First-principles data

DFT-r2SCAN run on tetragonal Cu2YGe2 (I4/mmm) finished: resistivity times mean free path, ρλ (along c) = 17.06 10⁻¹⁶ Ω m²
DFT-r2SCAN run on tetragonal ordered Ti0.8Zr0.2 (I4/m) finished: resistivity times mean free path, ρλ (along c) = 19.09 10⁻¹⁶ Ω m²
DFT-r2SCAN run on rhombohedral SnTi2N (R3m) (remark: doubtful) finished: resistivity times mean free path, ρλ (along c) = 28.41 10⁻¹⁶ Ω m²
DFT-PBEsol run on tetragonal CuIr2Sc3 (P4/mmm) finished: resistivity times mean free path, ρλ (along c) = 11.56 10⁻¹⁶ Ω m², Poisson's ratio (Hill average) = 0.297, longitudinal speed of sound in a polycrystal = 4.869 km/s, transverse speed of sound in a polycrystal = 2.616 km/s, elastic Debye temperature = 342.4 K
DFT-PBEsol run on CaAgSiGe2 (I4mm) finished: resistivity times mean free path, ρλ (along c) = 66.60 10⁻¹⁶ Ω m²
DFT-r2SCAN run on trigonal Pd2LaMgGe2 (P-3m1) finished: resistivity times mean free path, ρλ (along c) = 17.73 10⁻¹⁶ Ω m²
DFT-PBEsol run on trigonal GeSiC (P3m1), at 1.5 GPa finished: resistivity times mean free path, ρλ (along c) = 19.06 10⁻¹⁶ Ω m²
r²SCAN+rVV10 run on Co2AgAl3 (P4/mmm) finished: resistivity times mean free path, ρλ (along c) = 11.23 10⁻¹⁶ Ω m²